Calculated properties

When the gas-phase dissociation AlMe(NMe2)2⁺ → Al(NMe2)2 + CH3⁺ is calculated with ωB97M-V//ωB97X-D3(BJ) (remark: not checked against measurements), the dissociation energy (T = 0 K) is 5.94 eV.

When the gas-phase dissociation C2F5CH2OH⁺ → CF3CF2CH2⁺ (rearranged) + OH (parent molecule: 2,2,3,3,3-pentafluoro-1-propanol) is calculated with ωB97M-V//ωB97X-D3(BJ) (remark: not checked against measurements), the dissociation energy (T = 0 K) is 1.21 eV.

When tetrakis(ethylmethylamido)hafnium adsorbed on a full inhibitor layer of aniline (bound by aniline → C6H6N* + ½ H2; 2.0 per nm²), less one molecule per cell, on bare W(110) (1.48 nm² cell) is calculated with transition-state theory on rev-vdW-DF2//r2SCAN+rVV10 (remark: not checked against measurements; with estimated vibrations), the Arrhenius activation energy for molecular desorption (250 °C) is 1.65 eV, the log10 k_des (k_des in s⁻¹) for desorption of the intact molecule at 150 °C is 4.4, the log10 k_des (k_des in s⁻¹) for desorption of the intact molecule at 250 °C is 8.2 and the log10 k_des (k_des in s⁻¹) for desorption of the intact molecule at 350 °C is 10.8.

When the aqueous half-reaction [MoOCl2(OH)2(H2O)]⁻ + H⁺ + e⁻ ⇌ [MoCl2(OH)3(H2O)]⁻ is calculated with ωB97M-V/SMD//B3LYP-D4 with no outer waters (remark: this method missed its lab check; the method's mean absolute error on like measurements is 0.49 V), the E°_red (vs. SHE) is -0.04 V.

When ZnEt2 adsorbed on amorphous Al2O3 with 7.2 OH per nm² (coverage 0.45 × 10¹⁴ cm⁻², molecular state) is calculated with RPA@PBEsol//r2SCAN+rVV10 (remark: not checked against measurements; one small patch, and a learned potential made the glass; the surface is metastable, as it has a lower form; at best metastable, as a reacted form is lower in r2SCAN+rVV10), the adsorption energy E_ads (negative = exothermic) is -0.71 eV.

When HfCl4 adsorbed on a full inhibitor layer of (dimethylamino)trimethylsilane (bound by SiMe3(NMe2) + H* → SiC3H9* + C2H7N; 2.8 per nm²), less one molecule per cell, on model native oxide of Cu: Cu₂O(100), bridging OH coverage 5.6 per nm² (A = 1.43 nm², P = 10 Pa) is calculated with transition-state theory on optB88-vdW//r2SCAN+rVV10 (remark: not checked against measurements; with estimated vibrations), the log10 of the equilibrium site occupancy (fraction of sites) by the intact molecule at 250 °C, neglecting reactions is 0.0.

When a Zn atom (bonded to 4 O; 3.26 Å from the defect) at an O vacancy holding two H (charge +2; as one H on metal and a hydroxyl; the missing O was bonded to 2 Ga and 1 Zn; nearest metals Ga at 1.4 Å, Zn at 1.9 Å, Ga at 2.3 Å, Zn at 3.6 Å and Zn at 3.6 Å) in amorphous Ga-Zn-O with Ga:Zn = 1:5 is calculated with HSE06 on r2SCAN geometries (remark: such values missed their lab check; a learned potential made the glass; includes a lasting rearrangement of the glass), the ⁶⁷Zn quadrupole coupling constant (C_Q) is 23.9 MHz.

We ran HSE06 on Ge on the Zr site in HfZrO₄ (No. 2) (atomically ordered alloy) and found that its q_min (lowest stable charge state) is -2 e.

When a free-standing 0.62 nm thick (110) film of RuSi (Pm-3m) (3 atomic layers, 300 K, current along [001]) is calculated with RPBE on rescaled r2SCAN geometries (remark: not checked against measurements), the G_ball/W (ΔEF = -0.2 eV) is 8.01 G₀/nm, the G_ball/W (ΔEF = -0.1 eV) is 7.72 G₀/nm, the G_ball/W (ΔEF = +0.1 eV) is 7.77 G₀/nm and the G_ball/W (ΔEF = +0.2 eV) is 7.41 G₀/nm.

When Fe substituting for Si at the 30° Shockley partial in Si (No. 227) (Burgers vector 1/6⟨112⟩, line along ⟨110⟩, glide plane (111), core structure: glide set, with its core atoms paired along the line, one defect per 15.4 Å of line) is calculated with r²SCAN (remark: this method missed its lab check), the binding energy to the dislocation in charge state -1 (positive = attractive) is 0.83 eV and the binding energy to the dislocation in charge state 0 (positive = attractive) is 0.86 eV.

We ran r2SCAN+rVV10 on polar orthorhombic (Pca21) Hf0.5Zr0.5O2 with Sc on 6.25% of the cation sites and Ta on 6.25% of the cation sites (stress-free, one quasi-random Hf14Zr14Sc2Ta2O64 cell, single domain, axis 1 the long one and 3 along the polarization as counted from fluorite) (remark: not checked against measurements) and found that its elastic constant C44 is 92 GPa, its elastic constant C55 is 93 GPa and its elastic constant C66 is 133 GPa.

We ran RPBE on rescaled rev-vdW-DF2 geometries on Cu in place of one Pd atom 1.9 Å below the Pd(100) surface (remark: the same calculation in rev-vdW-DF2 missed its lab check on pure metals) and found that its E_f(Cu_Pd) with respect to solid Cu and Pd is -0.31 eV and its energy of segregation from the corresponding site 3.9 Å deep to this site (negative if favorable) is -0.03 eV.

We ran RPBE on CrB-type ZrAl (Cmcm) (remark: not checked against measurements) and found that its resistivity–mean free path product for transport along a, constant-λ approximation is 7.37 ×10⁻¹⁶ Ω m², its ρ₀λ product along b (constant mean free path approximation) is 22.5 ×10⁻¹⁶ Ω m², its c-axis ρ₀λ figure of merit in the constant-mean-free-path approximation is 20.9 ×10⁻¹⁶ Ω m² and its directionally averaged resistivity–mean free path product, constant-λ approximation is 13.2 ×10⁻¹⁶ Ω m².

We ran r2SCAN+rVV10 on the ligand transfer F* + BCl3 → Cl* + BFCl2, which hands Cl to a top Zn atom (originally bonded to 5 F) on ZnF₂(110) slab (periodic surface cell, 1.65 nm² in area) (remark: not checked against measurements) and found that its energy of adsorption before the reaction step (negative if bound) is -1.35 eV and its reaction energy from the separated reactants to the separated products is -0.86 eV.

We ran r2SCAN-D4//ωB97X-D3(BJ) on the gas-phase reaction between WO₂Cl₂ and HCHO yielding the addition product W(HCOO)(OH)Cl₂ (remark: not checked against measurements; strong spin-orbit coupling is left out) and found that its relative enthalpy ΔH of the singlet TS in step 1 of 2 at 298 K (separated reactants as zero) is 24.1 kJ/mol.

When an N atom (in a molecule with no bond to the surface; bonded to 2 H and 2 C; donating 2 H bonds to O) of intact adsorbed HNMe2 on (0001) surface of α-quartz (SiO₂) with 9.7 geminal silanol groups per nm² (adsorbate coverage of 0.70 per nm²) is calculated with r2SCAN on r2SCAN+rVV10 geometries, the Bader charge on N in the ground state is -1.22 e, the QTAIM charge of N in the presence of the core hole, including the hole's charge is -1.21 e and the ΔN_Bader of the adsorbate (core-hole state minus ground state, overestimates charge transfer) is 0.15.

When the aqueous cleavage of the Ga-O bond of Ga(OH)2(H2O)-OGa(OH)2(H2O) (a cluster model of Ga2O3) by oxalic acid (1 M etchant, 3 more waters treated explicitly, bond from the metal to the incoming group forms first) is calculated with LC-ωPBE-D3(BJ)/SMD//B3LYP-D4 (remark: this method missed its lab check; the change with temperature is unreliable; the metal has fewer neighbors than in many solids, so may react far more easily than its film; the metal may hold too few waters; ωB97M-V's barriers on metals are below measured ones; forms with a further bridge, which can be much lower, were left out), the log10 of the reaction rate per bond in 1/s from the Eyring equation at 80 °C with 1 M etchant is 4.5.

When Re on the Ge site in rhombohedral GeTe is calculated with HSE06, the Re–Te nearest-neighbour bond length for charge +2 is 2.74 Å, the Re off-site displacement, q = +2 is 0.35 Å, the Re–Te nearest-neighbour bond length for charge +1 is 2.72 Å, the Re off-site displacement, q = +1 is 0.30 Å, the Re–Te nearest-neighbour bond length for charge 0 is 2.66 Å and the Re off-site displacement, q = 0 is 0.23 Å.

We ran HISS on amorphous InGaZnO₄ containing an O_i defect (site forming a peroxide in charge state 0, one O bonded to Ga (1.88 Å) and Zn (2.07 Å), the other to two Zn (2.00 and 2.22 Å)) (remark: a learned potential made the glass; not checked against measurements, and a related check on crystals missed; a single hole may be bound too weakly; one site in one model; includes a lasting rearrangement of the glass) and found that its (-/2-) charge transition level below the CBM is 2.04 eV and its (-/2-) charge transition level above the VBM is 1.45 eV.

When *CHNH₂ → *CHNH + *H on the Co/Si-terminated CoSi₂(110) facet is calculated with optB88-vdW//rev-vdW-DF2 (remark: not checked against measurements), the energy change of the surface reaction, each species adsorbed on its own is -0.20 eV.

We ran PBE0-D3(BJ) on r2SCAN+rVV10 geometries on the reaction Si-C + H2O → Si-OH + H-C of one molecule with one Si-C bond in Si₃₂C₁₆O₄₈H₃₂ supercell representing OSG (SiCOH) with one CH₂ bridge per three oxygen bridges (site-averaged over 3 representative bonds) (remark: the same calculation in r2SCAN+rVV10 missed its lab check on reaction energies; the glass is a bond-switching model) and found that its ΔE_rxn (vs. free molecule + empty glass, negative = favourable) is -0.20 eV.

When one impact of a neutral 6.8 eV Xe atom on bare Pt(111) (incident at 30° from the normal, on a line that passes 1.53 Å from Pt at the top and 1.72 Å from Pt at the top, slab at 0 K, depths below the host's highest atom, negative above it) is calculated with r2SCAN molecular dynamics (remark: one trajectory, not a mean), the instantaneous projectile kinetic energy (t = 1.3 fs) is 6.87 eV, the instantaneous projectile kinetic energy (t = 24 fs) is 6.91 eV, the instantaneous projectile kinetic energy (t = 44.4 fs) is 6.86 eV, the instantaneous projectile kinetic energy (t = 65.1 fs) is 6.40 eV, the instantaneous projectile kinetic energy (t = 87.5 fs) is 4.12 eV and the instantaneous projectile kinetic energy (t = 92.8 fs) is 3.42 eV.

We ran r²SCAN on an ordered alloy formed by replacing 1 out of every 4 Al atoms with Y in AlN (No. 186) (wurtzite, charge-neutral Al₃YN₄ supercell, space group P3m1, Y occupying entire (0001) planes, uniaxial tension along [0001], other stress components relaxed) and found that its tensile stress (true) at 15% extension is 31.7 GPa, its tensile stress (true) at 16.2% extension is 30.9 GPa and its tensile stress (true) at 17.5% extension is 27.0 GPa.

When CH₃C(CH₃)NH/ε-TaN(101̄1) (N-terminated surface) is calculated with rev-vdW-DF2, the shortest C-Ta distance (adsorbate C, surface Ta) is 2.40 Å, the shortest H-Ta distance (adsorbate H, surface Ta) is 2.16 Å, the shortest N-Ta distance (adsorbate N, surface Ta) is 2.14 Å, the largest C-C bond length inside the adsorbate is 1.54 Å and the intra-adsorbate C–N bond length is 1.47 Å.

When a surface O atom (bonded to 4 Hf; 2.8 Å below the surface's top heavy atom; one of 8 alike) of surface-hydroxylated m-HfO₂(001) (7.6 OH_br/nm²) is calculated with r2SCAN+rVV10, the shortest O–Hf bond length is 2.13 Å and the distance from O to its farthest bonded Hf neighbor is 2.27 Å.

When a freestanding 0.68-nm-thick (110)-oriented thin film of MoSi₂ (No. 139) (3 atomic layers thick, top surface covered by an ordered nitrogen overlayer at 5.6 atoms nm⁻², T = 300 K, current ∥ [11̄0]) is calculated with RPBE on rescaled r2SCAN geometries (remark: not checked against measurements), the ballistic conductance per unit width G/W is 3.34 G₀/nm, the ballistic conductance per unit area is 0.377 ×10¹⁵ S/m², the (G_bal/A)/(G_bal/A)_bulk is 3.26, the ratio of electrical conductivity to that of the bulk for a common constant relaxation time is 2.23 and the fraction of the adsorbate-free film's ballistic conductance along the same lattice direction is 0.599.

When F on O's site in amorphous In-Ga oxide (In:Ga = 1:2) (at an O site originally bonded to Ga at 1.94 Å, Ga at 1.97 Å, In at 2.19 Å) is calculated with HISS (remark: a learned potential made the glass; not checked against measurements; one site in one model), the energy of the oxygen vacancy filling reaction with half a molecule of F₂ (defect charge 0 unfilled and +1 filled, Fermi level at the conduction band minimum, negative if favoured) is -4.96 eV and the energy of the oxygen vacancy filling reaction with half a molecule of F₂ (defect charge +2 unfilled and +1 filled, Fermi level at the conduction band minimum, negative if favoured) is -5.10 eV.

We ran r2SCAN-D4//ωB97X-D3(BJ) on the gas-phase reaction between WOF₄ and BH₃ yielding the addition product WH(BH₂O)F₄ (remark: not checked against measurements) and found that its relative enthalpy ΔH of the singlet TS in step 2 of 2 at 298 K (separated reactants as zero) is -10.6 kJ/mol.

When the gas-phase ion-pair formation e⁻ + WCl4 → WCl3⁺ + Cl⁻ + e⁻ is calculated with ωB97M-V//ωB97X-D3(BJ) (remark: not checked against measurements; a ground state's spin is unsure), the thermochemical threshold at 0 K is 8.52 eV.

When anatase TiO₂ co-doped with 1 Sc and 1 V on Ti sites per 16 formula units (minimum-energy configuration among those examined, symmetry P1, at zero applied stress, ideal anatase axes ordered a ≤ b) is calculated with LDA (remark: not checked against measurements; includes local shifts around the defects), the mean polar off-centring of titanium along the a axis is 0.006 Å, the average polar displacement of Ti along b is 0.004 Å and the polar displacement parallel to c averaged over titanium sites is 0.001 Å.

We ran r²SCAN on C at the Σ11 (332) symmetric tilt grain boundary about [11̄0] in bcc Mo (solute concentration at the boundary of 1 atom/0.93 nm²) (remark: this method missed its lab check) and found that its impurity segregation energy at the preferred site with respect to an interstitial position in bulk Mo (negative = exothermic) is -2.14 eV.

When an interstitial H defect in the near-interface region of model 3 of the SiO₂/Si(001) stack (8.3 Å into Si from interface 1, 2 Si bonds at q = +1, 1 Si bonds at q = -1) is calculated with HSE06 (remark: one site in one model; this method missed its lab check), the E(+1/-1) − EV, with EV of Si is 0.76 eV, the (+1/-1) charge transition level below the CBM of Si is 0.37 eV, the ε(+1/-1) − E_VBM, a-SiO₂ is 4.17 eV and the E_CBM(a-SiO₂) − ε(+1/-1) is 3.31 eV.